| Formula | Symmetry | Functional | Bulk modulus B0 [GPa] |
|---|---|---|---|
| SrSn | Cmcm | r²SCAN | 36 |
| Si₃Ti₂Zr₃ | Pnma, No. 62 | r²SCAN | 133 |
| AcSi₂ | P6/mmm, No. 191 | GGA-PBEsol | 77 |
| KLaPd₂ | Pmmn, No. 59 | r²SCAN | 22 |
| Sr6Ge2V3O16 | I4/mmm | r²SCAN | 175 |
| As₂GeKSc₄Te₂ | R3̄m, No. 166 | r²SCAN | 58 |
| Al₂As₅Ga₃S₅Zn₅ | Pmm2, No. 25 | r²SCAN | 75 |
| Ba₇HfIn₄O₂₄Ta₄ | R3m, No. 160 | r²SCAN | 165 |